Calculated properties

- Ag<sub>2</sub>GeSTe<sub>2</sub> (Cm, no. 8), Mg<sub>Ag</sub>, 1 in 12: HSE06 hybrid DFT substitution energy E<sub>sub</sub> -1.3 eV